Computed values

As measured, undoped TeO2 (amorphous) has an optical gap of 3.44 eV. According to r²SCAN, a Ti_Te center in γ-tellurium dioxide (P2_12_12_1, #19) (1 in 8) has a calculated widest gap near the Fermi level of 3.475 eV and a calculated gap between filled and empty levels of 3.475 eV. As measured, undoped CdSnO3 (ilmenite, R-3) has a band gap of 3.07 eV. According to GGA-PBEsol, an Y_Sn center in rhombohedral cadmium metastannate (1 in 8) has a calculated widest gap near the Fermi level of 1.169 eV and a calculated gap between filled and empty levels of 0.000 eV. At the DFT-LDA level, a neutral Sc_In center (site 1 of 2) in trigonal ScIn2N3 (P3m1, #156) (24-atom cell) shows a calculated widest gap near the Fermi level of 1.116 eV and a calculated gap between filled and empty levels of 1.116 eV. At the HSEsol level, rhombohedral Sc2VAlO6 (R3, #146) (remark: doubtful) shows a calculated widest gap near the Fermi level of 2.833 eV. According to HSE06+D3(BJ), I substituting for S (site 1 of 4) in AsTeS2 (P1) (6.25% I) has a calculated widest gap near the Fermi level of 0.839 eV and a calculated gap between filled and empty levels of 0.000 eV. According to HSE, a C_N center (site 5 of 7) in rhombohedral Al5B2N7 (R3m, #160) (14.3% C) has a calculated widest gap near the Fermi level of 1.239 eV and a calculated gap between filled and empty levels of 0.000 eV. Measurements on undoped ZnSiAs2 (chalcopyrite, I-42d) find a band gap of 1.7 eV (300 K, direct). At the DSH level, Sb substituting for As in chalcopyrite ZnSiAs2 (I-42d) (1 in 16) shows a calculated widest gap near the Fermi level of 1.728 eV and a calculated gap between filled and empty levels of 1.728 eV. At the HSE level, a Ti_Bi center (site 2 of 2) in monoclinic barium bismuthate (C2/m, #12) (1 in 6) shows a calculated widest gap near the Fermi level of 0.318 eV and a calculated gap between filled and empty levels of 0.000 eV. When undoped HfS3 (ZrSe3 type, P21/m) is measured, the optical gap is 2.8 eV (optical absorption). At the HSE level, a C_S center (site 2 of 3) in monoclinic hafnium trisulfide (P2_1/m, #11) (1 in 24) shows a calculated widest gap near the Fermi level of 1.675 eV and a calculated gap between filled and empty levels of 1.675 eV. According to HSE06+D3(BJ), a neutral O interstitial in In7GaSe6S2 (Pm) (32-atom cell) has a calculated widest gap near the Fermi level of 1.512 eV and a calculated gap between filled and empty levels of 1.512 eV. As measured, ZrSSe (P-3m1) has a band gap of 1.46 eV (single crystal, n-type, approximate). At the RS-DDH level, a Ta_Zr center (next to 4 S and 2 Se) in monoclinic ZrSSe (Pm, #6) (1 in 8) shows a calculated widest gap near the Fermi level of 0.333 eV and a calculated gap between filled and empty levels of 0.000 eV. At the HSE level, a Cd_Na center in rhombohedral NaSc2BiO6 (R3, #146) (1 in 4) (remark: doubtful) shows a calculated widest gap near the Fermi level of 2.834 eV. As measured, AgGaS2 (I-42d) has a band gap of 2.64 eV (300 K, direct, absorption). At the HSE level, chalcopyrite silver thiogallate (I-42d, #122) shows a calculated widest gap near the Fermi level of 2.229 eV and a calculated gap between filled and empty levels of 2.229 eV. Measurements on Zn2TiO4 (cubic inverse spinel, Fd-3m) find an optical gap of 3.56 eV (direct Tauc plot, phase assigned within multiphase powder, diffuse reflectance Tauc plot). According to PBEsol+U, Zn2TiO4 (Imma) has a calculated widest gap near the Fermi level of 1.842 eV and a calculated gap between filled and empty levels of 1.842 eV. At the GGA-PBEsol level, a neutral Hf-on-Pb antisite in Tl2PbHfS4 (C2/c) (32-atom cell) (remark: doubtful: the moment doesn't fit the electron count, so bands are partly filled on this k-mesh) shows a calculated widest gap near the Fermi level of 0.692 eV and a calculated gap between filled and empty levels of 0.000 eV. According to CAM-B3LYP+SOC, a Cd_Ca center (14-fold site) in trigonal Ca9Sn3O2 (P-3m1, #164) (1 in 18) (remark: doubtful) has a calculated widest gap near the Fermi level of 1.982 eV and a calculated gap between filled and empty levels of 1.982 eV. According to r²SCAN, a neutral v_Cd center (site 5 of 7) in rhombohedral Cd7STe6 (R3m, #160) (42-atom cell) has a calculated widest gap near the Fermi level of 0.782 eV and a calculated gap between filled and empty levels of 0.000 eV. When undoped Cu2ZnSiSe4 (wurtz-stannite, Pmn21) is measured, the band gap is 2.2 eV (300 K, indirect). According to HSE, Te substituting for Se (site 3 of 3) in Cu2ZnSiSe4 (Pmn21) (1 in 16) has a calculated widest gap near the Fermi level of 1.695 eV and a calculated gap between filled and empty levels of 1.695 eV. According to HSE, a Ni_Ga center in tetragonal CuHg2GaSe4 (I-4, #82) (1 in 5) has a calculated widest gap near the Fermi level of 0.299 eV, a calculated gap between filled and empty levels of 0.299 eV, a net spin moment of the cell of 3 μB and a largest spin moment on one atom of 1.525 μB. At the HSE level, Sb substituting for Te in KTlTe2 (I4/mcm) (1 in 16) (remark: doubtful) shows a calculated widest gap near the Fermi level of 0.748 eV and a calculated gap between filled and empty levels of 0.748 eV. According to GGA-PBEsol, a Zn_Al center in tetragonal AgCuAl2Se4 (I-42m, #121) (10% Zn) has a calculated widest gap near the Fermi level of 0.607 eV and a calculated gap between filled and empty levels of 0.000 eV. At the vdW-DF2 level, Al32P20SiAs11 (Cm) shows a calculated widest gap near the Fermi level of 1.759 eV and a calculated gap between filled and empty levels of 0.000 eV. When undoped CdGeP2 (chalcopyrite, I-42d) is measured, the band gap is 1.8 eV (298 K). According to HSE, a Pd_Ge center in cadmium germanium phosphide chalcopyrite (25% Pd) has a calculated widest gap near the Fermi level of 0.268 eV and a calculated gap between filled and empty levels of 0.000 eV. At the DSH level, a neutral Sb_Sc center in orthorhombic Sc2CrSbO8 (Cmmm, #65) (24-atom cell) (remark: doubtful) shows a calculated widest gap near the Fermi level of 2.632 eV.